HSE06 + SOC gives electrons in the conduction band of Cu₂InGaTe₄ (copper indium gallium telluride) in I-42m, No. 121 a maximum PF/τ at 300 K of 4.4 ×10¹⁰ W/(m K² s), a maximum PF/τ at 600 K of 13 ×10¹⁰ W/(m K² s) and a maximum PF/τ at 900 K of 24 ×10¹⁰ W/(m K² s).